Compound & Case & Theory & Remark & Result \\
\hline
α-quartz SiO2(0001) with 9.7 geminal silanols per nm² & ordered monolayer of the aminosilane C10H12F5NSi (O-H* + R-SiMe2(NMe2) → O-SiMe2R* + HNMe2, R = pentafluorophenyl), 2.44 molecules per nm², 2 per cell & r²SCAN+rVV10 on rev-vdW-DF2 geometries & not checked against measurements & ΔE_rxn per molecule (vs uncoated surface + gas, negative if favourable) -0.74 eV \\
amorphous indium zinc oxide with an atomic In:Zn ratio of 1:5 & O atom (neighbours Zn at 1.95 Å (which has 4 O), Zn at 1.96 Å (5 O), Zn at 1.99 Å (4 O), In at 2.15 Å (4 O); 3.33 Å from the defect) at an O vacancy holding one H (charge 0; as H on metal; the missing O was bonded to 2 In and 1 Zn; nearest metals Zn at 2.0 Å, In at 2.1 Å, In at 2.6 Å, Zn at 2.8 Å and Zn at 3.0 Å) & r2SCAN meta-GGA & a learned potential made the glass; it may ionize in a larger cell; this form is never the stable one in HSE06 & s-channel spin population in the atom's projector augmented-wave sphere 0.003 electrons; p-projected spin density integrated over the atomic PAW sphere 0.035 electrons \\
gaseous Mn(OH)(acac)⁻ & quintet, anion of: (acetylacetonato)(hydroxo)manganese & r²SCAN-D4//ωB97X-D3(BJ) & - & septet electronic energy relative to the quintet 0.28 eV \\
amorphous In-Ga-Zn-O (In:Ga:Zn = 4:2:3) & O atom (bonded to 2 In and 2 Zn; 3.19 Å from the defect) at an O vacancy (charge 0; the missing O was bonded to 1 In, 1 Ga and 1 Zn; nearest metals Ga at 1.7 Å, Zn at 1.9 Å, In at 2.4 Å, Zn at 3.0 Å and Zn at 3.5 Å) & LAK on r²SCAN geometries & such values missed their lab check; a learned potential made the glass & ¹⁷O NMR quadrupolar coupling parameter C_Q -2.36 MHz \\
reaction Ni(acac)2(g) + Si2H6(g) → Ni(s) + 2 SiH3OC(CH3)(CHC(CH3)(O))(g) & acac: acetylacetonate & CCSD(T) with measured sublimation enthalpies & - & change in enthalpy on reaction, ΔH, at 298 K -0.84 eV \\
amorphous indium gallium oxide with an atomic In:Ga ratio of 1:2 & O atom (of those within 4 Å) whose 1s level changes most at an O vacancy holding one H (charge +1) & LAK ΔSCF on r²SCAN geometries & not checked against measurements; a learned potential made the glass; some sites aren't minima in HSE06; some sites include a lasting rearrangement of the glass & dispersion (1 s.d.) of oxygen 1s core-level shifts among 24 sites 0.50 eV \\
amorphous Ga₂O₃ & O vacancy (charge +1; the missing O was bonded to 3 Ga; nearest metals Ga at 1.8 Å, Ga at 1.8 Å, Ga at 1.9 Å, Ga at 3.4 Å and Ga at 3.5 Å) & HSE06 hybrid DFT & not checked against measurements; a learned potential made the glass & energy relative to the average of the two neighboring charge states (positive if this form is never stable) 1.32 eV \\
adsorbate-free m-HfO₂(001) & etch step *HfBr2 + HBr(g) → *HfBr2-Br + H (on 1 O), where Br is shared with Hf (HBr splitting its H-Br bond; once the site has reacted with 2 HBr), 1.06 nm² slab cell & ωB97M-V//r²SCAN+rVV10 & not checked against measurements; the surface is metastable, as it has a lower form & activation barrier relative to the adsorbed state 0.10 eV; E_TS − E_separated reactants -0.20 eV; overall barrier (largest rise from any state to a later one) 0.10 eV \\